In at the Ca position (In_Ca) (site 2 of 2) in two-layer pseudowollastonite (monocalcium silicate) (1 in 6) was studied in HSE06 (remark: doubtful: two programs disagree under PBEsol), where its largest single-site spin moment (m_max) equals 0.235 μ_B.
Within PBEsol, the neutral Mg vacancy (V_Mg) (site 1 of 3) in Mg3CdZn3O7 (Cm, no. 8) (28-atom cell) is found to have a largest single-site spin moment (m_max) of 0.412 μ_B.
cobaltous oxide (P63mc, no. 186) was studied in LDA (remark: not the ground state), where its largest single-site spin moment (m_max) equals 0.870 μ_B. When CoO (Fm-3m) is measured, the ordered moment is 3.8 μB (for Co, bulk).
A neutral K vacancy in RbKNaSb (F-43m) (32-atom cell) was studied in r²SCAN0, where its largest single-site spin moment (m_max) equals 0.100 μ_B.
Within vdW-DF-cx, a chromous bromide(001) slab (P42/mnm, no. 136) (3.7 Å film) is found to have a largest single-site spin moment (m_max) of 4.003 μ_B.
a wolframite-type iron orthovanadate(001) slab (7.1 Å film) was studied in HSE06 (remark: not the ground state), where its largest single-site spin moment (m_max) equals 4.079 μ_B.
A (001) slab of NdTeCl (about 8 Å thick, with Se for the outermost Te) was studied in HSE06, where its largest single-site spin moment (m_max) equals 2.875 μ_B.
Fe at the Ru position (Fe_Ru) in NaBa3RuO6 (R-3c, no. 167) (1 in 4) was studied in r2SCAN (remark: not the ground state; doubtful: two programs disagree under PBEsol), where its largest single-site spin moment (m_max) equals 2.572 μ_B.
a CaFeO2Cl(100) slab (C2/m, no. 12) (14.1 Å film) was studied in HSE06 (remark: not the ground state), where its largest single-site spin moment (m_max) equals 4.054 μ_B.
A neutral P antisite on the Ga site (P_Ga) (site 2 of 4) in ordered Ga0.5Al0.5P0.625As0.375 (Pmm2, no. 25) (32-atom cell) was studied in LDA, where its largest single-site spin moment (m_max) equals 0.001 μ_B.
A 2D form of CrSeI (Pmmn, no. 59) (3 layers) was studied in HSE06, where its largest single-site spin moment (m_max) equals 3.138 μ_B.
Nb at the Si position (Nb_Si) in magnesium metasilicate ilmenite (1 in 8) was studied in r2SCAN (remark: doubtful), where its largest single-site spin moment (m_max) equals 0.531 μ_B.